Relaxed structures from a DFT study of interstitial H at the P core of the 30° Shockley partial in InP (F-43m)

They can include metastable forms and reference structures, such as a clean host or a free molecule. Learned potentials proposed many of the starting structures, and made any amorphous part.

The defect in the dipole's cell (HIn288P288, charge +1), relaxed in r2SCAN:
577
Lattice="22.3452 -20.4671 0.9988 21.172 20.4671 -0.9253 0 0 16.707" pbc="T T T"
P 13.007 9.794 -0.408
In 27.552 7.218 -0.254
P 27.515 9.777 -0.253
In 15.437 10.635 -0.276
In 29.91 10.642 -0.338
P 17.899 6.394 -0.23
P 25.145 6.375 -0.195
In 20.32 7.23 -0.193
P 20.286 9.785 -0.205
In 22.699 10.628 -0.2
P 15.465 13.194 -0.247
P 22.697 13.187 -0.156
In 17.888 14.043 -0.169
In 25.102 14.031 -0.192
In 25.223 3.819 -0.137
P 17.96 16.6 -0.072
P 25.122 16.594 -0.101
In 20.379 17.468 -0.048
P 13.584 -0.478 0.052
In 27.999 -2.978 0.232
In 13.574 -3.035 0.265
P 30.53 -7.228 0.39
P 32.975 -3.74 0.368
In 11.184 -6.57 0.48
In 32.949 -6.319 0.483
P 11.232 -4.04 0.466
P 8.741 -7.276 0.626
In 6.339 -3.029 0.757
In 35.414 -2.926 0.852
P 6.462 -0.445 0.933
In 4.075 0.456 1.001
P 42.959 -0.442 1.112
In 40.562 0.425 1.175
P 10.199 -0.751 1.344
P 35.619 -0.395 1.286
P 4.411 2.995 1.259
In 6.847 3.862 1.289
P 6.921 6.405 1.422
In 35.925 3.886 1.522
P 35.97 6.438 1.56
In 9.364 7.209 1.611
H 9.25 0.247 1.703
P 11.895 2.922 1.712
P 33.521 3.128 1.691
In 31.147 7.287 1.705
P 31.132 9.836 1.734
In 11.796 10.676 1.663
In 14.319 3.835 1.837
P 14.245 6.386 1.76
P 28.764 6.387 1.829
In 16.674 7.232 1.849
P 16.652 9.787 1.824
In 26.311 10.62 1.842
P 19.189 2.977 1.947
In 28.828 3.826 1.889
P 21.527 6.377 1.902
In 23.939 7.221 1.893
P 23.903 9.779 1.886
In 19.073 10.632 1.882
P 19.087 13.19 1.924
P 26.299 13.181 1.884
In 21.5 14.042 1.941
P 31.264 -0.453 1.978
P 26.43 2.97 1.955
In 21.604 3.823 1.965
P 21.554 16.601 2.039
In 23.958 17.469 2.013
P 24.18 -0.441 2.103
In 12.378 0.436 2.069
In 19.36 0.428 2.123
In 26.58 0.416 2.068
P 16.956 -0.425 2.164
P 19.529 -17.483 2.303
In 21.932 -16.617 2.258
P 22.005 -14.061 2.339
In 24.417 -13.207 2.344
P 19.587 -7.238 2.349
In 21.998 -6.392 2.333
P 21.932 -3.837 2.253
In 17.114 -2.979 2.282
In 24.346 -2.992 2.264
In 33.507 0.662 2.335
In 17.199 -13.194 2.399
P 24.445 -10.65 2.371
P 17.204 -10.639 2.424
In 19.611 -9.794 2.373
In 26.864 -9.802 2.415
P 26.857 -7.245 2.381
In 14.759 -6.408 2.437
P 14.716 -3.847 2.385
P 29.233 -3.838 2.353
In 31.653 -2.95 2.392
In 29.279 -6.394 2.457
In 9.924 -3.171 2.46
P 31.729 -10.686 2.56
In 12.376 -9.82 2.565
P 12.36 -7.264 2.605
P 34.162 -7.219 2.599
In 7.53 -6.458 2.728
In 36.596 -6.398 2.829
P 7.529 -3.889 2.804
P 36.655 -3.84 2.923
In 39.1 -3.009 3.023
P 2.977 -0.437 3.117
In 7.277 0.608 3.085
P 39.369 -0.461 3.245
In 0.577 0.436 3.168
In 36.977 0.373 3.355
P 8.102 2.976 3.401
P 37.097 2.958 3.574
P 10.574 6.293 3.726
In 34.774 7.268 3.665
In 10.627 3.711 3.767
In 32.38 3.987 3.807
P 32.345 6.517 3.797
In 12.998 7.209 3.832
P 13.001 9.781 3.771
In 29.927 10.653 3.835
P 17.888 6.374 3.949
In 27.558 7.235 3.918
P 27.525 9.793 3.922
In 15.428 10.635 3.902
P 15.451 13.197 3.931
P 15.53 2.971 3.962
P 30.037 2.968 3.964
In 17.962 3.819 4.021
In 25.222 3.822 4.036
P 25.153 6.38 3.979
In 20.309 7.22 3.985
P 20.282 9.777 3.971
In 22.696 10.624 3.978
P 22.701 13.184 4.02
In 17.875 14.04 4.014
In 25.108 14.03 3.989
In 30.124 0.388 4.106
P 22.819 2.971 4.06
P 17.936 16.598 4.12
P 25.149 16.595 4.078
In 20.352 17.464 4.137
P 27.734 -0.452 4.194
P 20.588 -0.438 4.196
In 15.676 0.426 4.218
In 22.983 0.419 4.182
P 23.127 -17.475 4.345
In 20.726 -2.99 4.336
P 13.224 -0.434 4.331
In 18.314 -16.629 4.4
In 25.541 -16.607 4.351
P 25.626 -14.054 4.438
In 20.794 -13.208 4.432
P 23.21 -7.243 4.429
In 18.383 -6.396 4.44
P 18.322 -3.841 4.364
P 25.566 -3.846 4.372
In 13.485 -2.986 4.448
In 27.986 -2.993 4.416
P 18.389 -14.066 4.474
In 28.045 -13.198 4.503
P 20.814 -10.649 4.46
P 28.09 -10.641 4.516
In 16.004 -9.802 4.522
In 23.227 -9.799 4.455
P 15.98 -7.248 4.508
In 25.629 -6.4 4.458
P 32.989 -3.729 4.542
P 13.604 -10.654 4.619
In 30.519 -9.793 4.627
P 30.534 -7.223 4.565
In 11.116 -6.358 4.666
In 32.953 -6.311 4.658
P 11.056 -3.751 4.67
P 8.735 -7.255 4.806
In 6.384 -3.054 4.945
In 35.454 -2.969 5.023
In 33.594 0.654 5.133
P 6.582 -0.485 5.205
In 4.155 0.44 5.231
P 42.88 -0.443 5.303
In 40.487 0.428 5.378
P 4.421 2.989 5.435
P 35.839 -0.472 5.487
In 6.851 3.856 5.507
P 6.922 6.404 5.595
In 35.952 3.893 5.679
P 35.979 6.443 5.74
In 9.364 7.21 5.788
In 11.795 10.677 5.838
P 11.848 2.887 5.937
P 33.565 3.105 5.864
P 14.229 6.36 5.942
In 31.14 7.296 5.903
P 31.129 9.841 5.916
In 14.288 3.8 6.029
In 28.817 3.83 6.03
P 28.758 6.391 6.001
In 16.66 7.217 6.024
P 16.646 9.776 5.997
In 26.309 10.614 6.02
P 19.194 2.975 6.12
P 26.42 2.97 6.128
In 21.608 3.821 6.14
P 21.528 6.375 6.077
In 23.94 7.217 6.067
P 23.901 9.774 6.062
In 19.068 10.623 6.057
P 19.086 13.181 6.096
P 26.295 13.171 6.067
In 21.498 14.036 6.115
P 31.471 -0.381 6.18
P 21.553 16.595 6.207
In 23.956 17.461 6.186
P 16.975 -0.439 6.261
P 24.153 -0.446 6.294
In 19.372 0.425 6.255
In 26.543 0.416 6.268
In 21.914 -16.613 6.437
P 21.929 -3.841 6.438
In 17.106 -2.992 6.437
In 24.342 -2.995 6.445
P 19.509 -17.481 6.481
P 21.998 -14.057 6.516
In 24.409 -13.196 6.524
P 24.446 -10.641 6.547
P 19.586 -7.239 6.533
In 21.997 -6.395 6.514
P 14.71 -3.858 6.51
P 29.26 -3.815 6.526
In 12.098 0.399 6.537
In 17.207 -13.191 6.575
P 17.206 -10.637 6.606
In 19.613 -9.794 6.553
In 26.867 -9.793 6.597
P 26.867 -7.234 6.558
In 14.763 -6.415 6.592
In 29.291 -6.377 6.633
In 31.682 -2.905 6.568
P 31.729 -10.686 6.733
In 12.376 -9.827 6.698
P 12.362 -7.274 6.689
P 34.159 -7.218 6.775
In 7.523 -6.463 6.918
In 9.916 -3.093 6.904
In 36.592 -6.401 7.019
P 7.524 -3.91 7.02
P 36.642 -3.845 7.131
In 39.078 -2.993 7.214
P 2.941 -0.442 7.273
In 0.557 0.442 7.315
In 7.666 0.487 7.337
P 39.308 -0.441 7.469
In 36.915 0.453 7.609
P 8.085 2.995 7.601
P 9.919 -0.62 7.742
P 37.097 3.009 7.765
In 34.762 7.276 7.839
P 10.576 6.33 7.907
P 13.005 9.793 7.947
In 10.567 3.758 7.951
In 32.365 3.902 7.955
P 32.353 6.458 7.963
In 13.001 7.223 8.009
In 29.908 10.637 8.017
P 15.562 2.976 8.136
P 29.999 3.001 8.129
P 17.896 6.388 8.123
In 27.551 7.215 8.099
P 20.284 9.781 8.148
P 27.514 9.773 8.1
In 15.435 10.633 8.079
P 15.463 13.192 8.107
In 30.18 0.454 8.21
P 22.816 2.967 8.239
In 17.978 3.838 8.192
In 25.222 3.817 8.216
P 25.144 6.372 8.158
In 20.317 7.226 8.16
In 22.697 10.625 8.154
P 22.695 13.182 8.198
In 17.885 14.041 8.187
In 25.1 14.027 8.166
P 27.788 -0.435 8.339
P 17.954 16.598 8.285
P 25.125 16.585 8.256
In 20.372 17.467 8.314
P 20.544 -0.435 8.376
In 15.865 0.442 8.363
In 22.948 0.414 8.368
P 23.123 -17.471 8.515
In 25.539 -16.601 8.523
P 18.3 -3.837 8.539
P 25.579 -3.838 8.546
In 20.708 -2.986 8.511
P 13.525 -0.487 8.453
In 18.325 -16.618 8.587
P 25.625 -14.049 8.609
In 20.797 -13.204 8.613
P 20.82 -10.647 8.638
In 23.232 -9.797 8.635
P 23.218 -7.241 8.606
In 18.369 -6.394 8.617
In 25.635 -6.393 8.634
In 13.551 -3.042 8.624
In 27.999 -2.979 8.584
P 18.392 -14.059 8.655
In 28.05 -13.207 8.684
P 28.09 -10.647 8.694
In 15.988 -9.8 8.698
P 15.961 -7.242 8.685
P 30.53 -7.227 8.742
P 32.975 -3.74 8.721
P 13.578 -10.633 8.792
In 30.518 -9.797 8.803
In 11.176 -6.572 8.828
In 32.949 -6.318 8.836
P 11.225 -4.053 8.822
P 8.738 -7.286 8.982
In 6.338 -3.01 9.115
In 35.413 -2.925 9.206
P 6.378 -0.447 9.299
In 4.047 0.481 9.394
P 42.936 -0.443 9.488
In 40.546 0.427 9.538
P 35.62 -0.394 9.64
P 4.403 3.013 9.615
In 6.851 3.849 9.687
P 6.921 6.4 9.785
In 35.924 3.886 9.876
P 35.969 6.438 9.913
P 9.978 -0.637 9.987
P 33.52 3.128 10.045
In 9.36 7.217 9.971
In 11.796 10.679 10.017
P 11.901 2.926 10.065
P 14.249 6.387 10.113
In 31.146 7.283 10.058
P 31.131 9.831 10.088
In 14.314 3.833 10.19
In 28.828 3.824 10.242
P 28.763 6.385 10.182
In 16.675 7.232 10.202
In 23.94 7.221 10.246
P 16.655 9.788 10.177
P 23.904 9.779 10.239
In 19.075 10.633 10.235
In 26.312 10.621 10.196
P 26.306 13.179 10.236
P 31.264 -0.453 10.332
P 19.191 2.976 10.299
P 26.429 2.969 10.308
In 21.605 3.823 10.317
P 21.527 6.377 10.255
P 19.09 13.191 10.277
In 21.503 14.042 10.296
In 26.581 0.415 10.42
P 21.561 16.601 10.393
In 23.968 17.467 10.368
P 16.964 -0.432 10.503
P 24.181 -0.442 10.453
In 12.255 0.412 10.454
In 19.362 0.428 10.468
In 21.924 -16.614 10.617
P 21.932 -3.839 10.604
In 17.113 -2.985 10.632
In 24.346 -2.992 10.616
P 19.522 -17.481 10.66
P 22.002 -14.058 10.695
In 24.414 -13.203 10.705
P 24.444 -10.647 10.727
In 19.611 -9.795 10.727
P 19.587 -7.239 10.702
P 26.857 -7.244 10.736
In 21.998 -6.393 10.686
P 14.72 -3.857 10.731
P 29.233 -3.838 10.707
In 31.652 -2.949 10.746
In 33.507 0.662 10.689
In 17.199 -13.195 10.753
P 17.203 -10.64 10.776
In 26.864 -9.8 10.774
In 14.761 -6.415 10.785
In 29.279 -6.393 10.811
In 9.962 -3.11 10.806
P 31.728 -10.679 10.914
In 12.378 -9.833 10.912
P 12.366 -7.282 10.942
P 34.162 -7.215 10.953
In 7.532 -6.441 11.079
P 7.562 -3.886 11.145
In 36.596 -6.396 11.183
In 7.834 0.431 11.203
P 36.653 -3.838 11.277
In 39.097 -3.008 11.38
P 2.962 -0.44 11.489
In 0.573 0.44 11.537
P 39.363 -0.46 11.609
In 36.973 0.375 11.714
P 8.145 2.933 11.744
P 37.095 2.96 11.93
In 34.774 7.267 12.02
In 10.605 3.738 12.091
P 10.59 6.317 12.077
P 13.008 9.793 12.123
In 32.379 3.987 12.161
P 32.344 6.516 12.151
In 13.008 7.223 12.182
In 29.924 10.652 12.188
P 15.541 2.974 12.311
P 30.036 2.968 12.317
P 17.894 6.379 12.301
P 25.153 6.379 12.332
In 20.314 7.225 12.338
In 27.558 7.233 12.272
P 20.288 9.783 12.324
P 27.524 9.791 12.275
In 15.434 10.642 12.255
In 22.702 10.631 12.33
P 15.455 13.203 12.284
In 25.122 14.046 12.336
P 22.819 2.971 12.413
In 17.969 3.823 12.372
In 25.222 3.822 12.389
P 22.714 13.192 12.372
In 17.879 14.043 12.368
P 25.189 16.61 12.423
P 27.733 -0.452 12.547
P 20.595 -0.438 12.541
In 22.988 0.42 12.532
In 30.123 0.388 12.459
P 17.941 16.6 12.473
In 20.358 17.465 12.489
P 13.273 -0.45 12.649
In 15.701 0.43 12.553
P 23.127 -17.471 12.7
In 25.543 -16.603 12.71
P 18.324 -3.843 12.715
P 25.565 -3.845 12.726
In 20.727 -2.99 12.688
In 18.311 -16.627 12.757
P 18.387 -14.065 12.83
P 25.627 -14.05 12.796
In 20.792 -13.207 12.789
P 20.812 -10.648 12.815
In 23.226 -9.798 12.811
P 23.209 -7.242 12.784
In 18.383 -6.397 12.793
In 25.628 -6.399 12.813
In 13.497 -3.002 12.799
In 27.985 -2.993 12.769
In 28.05 -13.201 12.864
P 28.091 -10.642 12.873
In 16.004 -9.804 12.875
P 15.98 -7.251 12.86
P 30.533 -7.22 12.92
P 32.988 -3.728 12.896
P 13.602 -10.655 12.974
In 30.519 -9.79 12.982
In 11.125 -6.393 13.003
In 32.953 -6.309 13.012
P 11.084 -3.805 12.99
P 8.734 -7.258 13.156
In 6.427 -2.999 13.271
In 35.452 -2.968 13.378
P 6.732 -0.438 13.394
In 4.289 0.436 13.508
In 33.591 0.655 13.488
P 42.883 -0.443 13.668
In 40.49 0.429 13.739
P 35.835 -0.471 13.845
P 4.448 2.987 13.777
In 6.886 3.821 13.822
P 6.936 6.38 13.944
In 35.95 3.896 14.035
P 35.977 6.445 14.097
In 9.367 7.213 14.135
P 33.563 3.106 14.219
In 11.797 10.68 14.19
P 11.867 2.904 14.261
P 14.24 6.372 14.292
In 31.14 7.297 14.257
P 16.652 9.784 14.35
P 31.129 9.843 14.269
In 14.3 3.813 14.373
In 28.816 3.831 14.384
P 21.53 6.379 14.431
P 28.758 6.392 14.355
In 16.669 7.226 14.376
In 23.942 7.221 14.42
P 23.903 9.777 14.415
In 19.075 10.63 14.41
In 26.31 10.616 14.373
P 19.094 13.188 14.449
P 26.296 13.174 14.418
P 31.468 -0.381 14.535
P 19.199 2.978 14.474
P 26.42 2.971 14.482
In 21.611 3.824 14.493
In 21.507 14.043 14.465
In 23.977 17.47 14.516
P 17.001 -0.437 14.599
P 24.152 -0.444 14.648
In 19.392 0.429 14.604
In 26.542 0.416 14.622
P 21.57 16.602 14.556
P 19.511 -17.48 14.835
In 21.917 -16.614 14.792
P 21.928 -3.838 14.792
In 17.116 -2.989 14.791
In 24.341 -2.993 14.799
In 12.188 0.417 14.809
P 21.999 -14.057 14.872
In 17.205 -13.189 14.931
In 24.41 -13.197 14.88
P 24.446 -10.641 14.902
In 19.612 -9.792 14.908
In 26.866 -9.791 14.95
P 19.584 -7.237 14.888
P 26.866 -7.233 14.912
In 14.767 -6.421 14.946
In 21.996 -6.393 14.869
P 14.722 -3.864 14.863
P 29.26 -3.815 14.881
In 31.681 -2.905 14.922
P 17.204 -10.635 14.962
P 12.364 -7.276 15.047
In 29.291 -6.376 14.988
P 31.731 -10.683 15.087
In 12.377 -9.829 15.057
P 34.161 -7.216 15.129
In 9.942 -3.17 15.19
In 7.522 -6.458 15.264
In 36.594 -6.399 15.372
P 7.528 -3.903 15.362
P 36.643 -3.844 15.484
In 39.08 -2.993 15.566
P 3.016 -0.434 15.563
In 7.72 0.464 15.602
In 0.612 0.437 15.652
P 39.307 -0.442 15.825
P 10.013 -0.663 15.854
P 8.111 2.974 15.944
In 36.915 0.454 15.964
P 37.098 3.009 16.118
In 34.761 7.28 16.196
In 10.585 3.755 16.279
In 32.365 3.904 16.309
P 10.583 6.327 16.255
P 32.353 6.459 16.317
In 13.005 7.226 16.358
P 15.566 2.982 16.486
P 29.999 3.002 16.483
In 17.982 3.845 16.545
In 30.179 0.454 16.564
P 22.816 2.969 16.594
P 20.544 -0.432 16.736
P 27.786 -0.434 16.694
In 22.949 0.415 16.725
In 15.917 0.453 16.704
P 23.139 -17.475 16.865
In 18.326 -16.618 16.941
In 25.556 -16.612 16.861
P 18.301 -3.833 16.898
P 25.578 -3.836 16.9
In 20.71 -2.983 16.867
P 18.392 -14.058 17.009
P 25.633 -14.058 16.96
In 20.797 -13.204 16.967
In 28.056 -13.211 17.019
P 28.092 -10.651 17.043
P 20.819 -10.646 16.992
In 23.231 -9.795 16.988
P 15.96 -7.239 17.044
P 23.217 -7.24 16.96
In 18.369 -6.391 16.973
In 25.635 -6.392 16.987
In 15.988 -9.797 17.055
P 13.577 -10.628 17.154
In 30.519 -9.799 17.156
